Calculated properties

According to rev-vdW-DF2, C₂H₅-precovered (3.7 nm⁻²), Al-terminated RuAl(100) with adsorbed RuCl₂(CO)₃ (1.07 nm² surface supercell) (remark: the layer rearranges into a higher form than its reference, and a lower one may exist) has a net Bader charge of the adsorbate of -1.72 e, an adsorption-induced work function change of 0.52 eV and an ω_max of the adsorbate (harmonic) of 2037 cm⁻¹. At the r2SCAN+rVV10 level, a shorted capacitor of polar (Pca21) ZrO2 (001) on Ti-ended TiN(111) and under Mo(110) (8 cation planes thick, rock-salt TiN and bcc Mo strained to fit the film, abrupt single-domain model, polarization counted from cubic fluorite, polarized toward the top interface, planes counted from the interface that the polarization points away from) (remark: not checked against measurements) shows a mean Bader charge per cation in cation plane 1 of 2.25 e, a mean Bader charge per cation in cation plane 2 of 2.67 e, a mean Bader charge per cation in cation plane 3 of 2.68 e, a mean Bader charge per cation in cation plane 4 of 2.68 e, a mean Bader charge per cation in cation plane 5 of 2.68 e and a mean Bader charge per cation in cation plane 6 of 2.68 e. At the rev-vdW-DF2//r2SCAN+rVV10 level, the etch step (*N)3Si(OH) + H2O(g) → (*N)2Si(OH)2 + *NH (H2O breaking the Si-N back bond) on amorphous Si₃N₄ surface terminated with 4.3 NH₂ and 4.3 NH per nm² (1.16 nm² slab cell, reaction at the Si with starting bonds of 1.65 Å to O and 1.73, 1.78 and 1.79 Å to N, of which the 1.79 Å one is cleaved) (remark: not checked against measurements; its edge-sharing tetrahedra may be unusually reactive; one patch of a glass that a learned potential made; one site of one small amorphous model; the surface is metastable, as it has a lower form) shows an energy change on forming the product from the separated reactants of -1.52 eV. At the transition-state theory on PBEsol level, an V self-adatom at a close-packed step on V(110) (remark: the same calculation in r2SCAN+rVV10 missed its lab check on barriers; functionals disagree on its spin; only a scale, as the barrier is under 3 kT) shows a rate constant k(250 °C) per path for terrace hops of 2.2e+11 s⁻¹ and a rate constant k(400 °C) per path for terrace hops of 3.8e+11 s⁻¹. At the HSE06 level, F on O's site next to Fe on Ga's site in β-Ga2O3 in C2/m (charge +1, spin 5/2, on the O site with 3 Ga at a mean 1.91 Å and the Ga site with 6 O at a mean 2.00 Å, about C1 symmetry, nucleus: O with 3 Ga at 1.87 to 2.14 Å and 1 Fe at 2.02 Å, 2.02 Å from the atom with the most spin) shows a site-projected net spin of p character (PAW sphere) of 0.075 electrons. According to PBEsol on HSE06 geometries, an O vacancy (charge 0; 3.0 Å into the amorphous SiO2 from the interface; nearest its centre are Si at 1.3 Å, Si at 1.4 Å and O at 2.4 Å) in a stack of film of SiO₂ on (001) Si₀.₅Ge₀.₅ fully strained to Si (remark: atoms' shifts narrowly missed their lab check; one small model of the interface; the alloy is an ordered stand-in) has a change in initial-state Si 2p binding energy caused by the defect at one atom 1.3 Å from its centre of -0.02 eV, a change in initial-state Si 2p binding energy caused by the defect at one atom 1.4 Å from its centre of 0.00 eV, a defect-induced O 1s XPS binding energy shift in the initial-state approximation, averaged over 4 atoms located 2.4 Å from the center of the defect of 0.05 eV, a defect-induced O 1s XPS binding energy shift in the initial-state approximation, averaged over 2 atoms located 2.6 Å from the center of the defect of -0.04 eV, a change in initial-state O 1s binding energy caused by the defect at one atom 3.2 Å from its centre of 0.04 eV and a change in initial-state Si 2p binding energy caused by the defect at one atom 3.3 Å from its centre of -0.02 eV. According to r2SCAN on r2SCAN+rVV10 geometries, an O atom (in CO; bonded to C) of reacted W(CO)6 (split into C5O5W (on Pd) and CO (on Pd)) on pristine Pd(111) (surface coverage 0.95 nm⁻²) (remark: other products may be lower) has a ground-state QTAIM charge of O of -1.09 e, a final-state Bader charge of O, including the core-hole charge of -0.71 e and a Bader electrons gained by the adsorbate upon core-hole creation (overestimates the charge transfer) of 0.91. According to RPBE ΔSCF on r2SCAN+rVV10 geometries, a C atom (bonded to 3 H and Si; one of 2 alike) of intact adsorbed SiMe2Cl2 on Ir(111) with one fcc-bound O atom per four top-layer Ir atoms (2×2 periodicity) (surface coverage 0.98 nm⁻²) (remark: its lab check passed, but had no case like this; at best metastable, as a reacted form is lower) has a BE(C 1s) relative to the Fermi edge with single-line experimental calibration of 284.18 eV.